Calculated properties

Compound; Symmetry; Method; Result
ordered Cs0.75Na0.25Te; Immm; HSE06; calculated band-gap energy 0.93 eV
K2Ca(SeO3)2; R-3m; r²SCAN+rVV10; "shear elastic modulus 23 GPa; E 59 GPa"